| formula | symmetry | case | method | nearest-neighbor B-W distance (charge state 0) [angstrom] | B displacement from the ideal lattice site, charge state 0 [angstrom] | nearest-neighbor B-W distance (charge state -1) [angstrom] | B displacement from the ideal lattice site, charge state -1 [angstrom] |
|---|---|---|---|---|---|---|---|
| 2H-WSe2 | #194 | B atom occupying a Se lattice site (B_Se) | DD-RSH-CAM | 2.09 | 0.78 | 2.12 | 0.74 |